Within LDA, fluorine (Fmmm, orthorhombic) (at 6 gigapascals) is found to have an orientationally averaged effective hole mass (harmonic average) of 1.148 mₑ.

Within MS2, Li2SiSeO6 (R3, rhombohedral) is found to have an orientationally averaged effective hole mass (harmonic average) of 2.921 mₑ.

Within rSCAN, an atomically thin sheet of lead iodide is found to have an orientationally averaged effective hole mass (harmonic average) of 1.260 mₑ.

Within r2SCAN, hexalithium uranate (R-3m, rhombohedral) (under biaxial strain of +1% in the (0001) plane) (remark: doubtful) is found to have an orientationally averaged effective hole mass (harmonic average) of 2.523 mₑ.